DFT results

Q: What does r2SCAN+rVV10 give for amorphous Al₂₁.₃Si₁₁.₂Li₄.₄Sr₃.₂O₅₉.₈ (remark: a learned potential made the glass)?
A: The ρ is 2.85 g/cc.

Task: estimate the r2SCAN+rVV10 result for amorphous Si₂₀.₁Al₁₉.₃O₄₃N₁₇.₅ (remark: a learned potential made the glass).
Answer: ρ 2.868 g/cc, E-modulus 143.996 GPa, ⟨CN_cation⟩ 4.190, average bond length 1.755 angstrom and formation energy -2.457 eV per atom